First-principles data

Crystal  Symmetry  Theory  ΔEf [eV per atom]
Co1 Ga1 In1 O6 Sc1  R3  HSE06  -2.09
Cu3 Li1 Na2 Si6  R32  PBEsol  0.24